First-principles data

Task: estimate the RPBE//rev-vdW-DF2 result for the reaction BH3* + F* → BH2* + HF* on Ir(111) (remark: not checked against measurements).
Answer: ΔrE for separately adsorbed species -0.12 eV

Task: estimate the HSE06-D3(BJ)//r2SCAN+rVV10 result for H2 adsorbed on amorphous HfO2 with 6.7 OH per nm², carrying the product of MoCl5 → MoCl4* + Cl* (1.19 nm² cell) (remark: not checked against measurements; one patch of a glass that a learned potential made).
Answer: E_ads of the molecule (negative = bound) -0.06 eV